Computed values

formula & symmetry & functional & V/N [Å³ per atom] \\
\hline
Ge1 Si3 Sn2 & I-4m2 & PET-MAD-S 1.6 (machine-learned potential) & 25 \\